Computed values

Within HSE06, Mn5Fe2S8 (Cm) is found to have a calculated band gap of 1.98 eV.
Within r2SCAN, Li3O (P-3m1) is found to have a calculated band gap of 0.00 eV.
SrY2NiO5 (P21/c) was studied in r²SCAN+U, where its calculated band gap equals 2.78 eV.
Pd3Hg5Te (Pnma) was studied in HSE06, where its calculated band gap equals 0.00 eV.
Ga3TiO6 (C2/m) was studied in r²SCAN+U, where its calculated band gap equals 2.71 eV.
Ni2MoO5 (I41/amd) was studied in HSE06, where its calculated band gap equals 2.01 eV.
MgPtF5 (P1) was studied in HSE06, where its calculated band gap equals 2.35 eV.
BaCa2O3 (P1) was studied in r2SCAN, where its calculated band gap equals 2.34 eV.